First-principles data

formula  case  method  remark  result
ceria (CeO₂)  C in an interstitial position (Cᵢ)  HSE06 hybrid DFT  r2SCAN misplaces the host's 4f levels; a lower state may be missing; the host's gap may be too narrow; this method missed its lab check  (4+/3+) charge transition level above the VBM 2.63 eV; (4+/3+) charge transition level below the CBM 1.00 eV
B3 aluminum arsenide  Ni in an interstitial position (Niᵢ)  HSE06 hybrid DFT  a lower state may be missing; less sure for a partly filled d or f shell; this method missed its lab check  (+/0) charge transition level above the VBM 0.96 eV; donor ionization energy (+/0) 1.13 eV